According to GGA-PBEsol, P migration along the Σ5 (210)[001] symmetric tilt grain boundary in fcc Cu (remark: the same calculation in r2SCAN missed its lab check) has a segregation energy relative to the most stable site in bulk Cu (negative = favourable) of -0.85 eV.